First-principles data

## ZrB2 (P6/mmm), Fe migration by the interstitial mechanism
optB86b-vdW on r²SCAN geometries results
remark: not checked against measurements; may not be converged with the cell's size
highest saddle-point energy along the Fe diffusion path relative to bulk Fe: 8.16 eV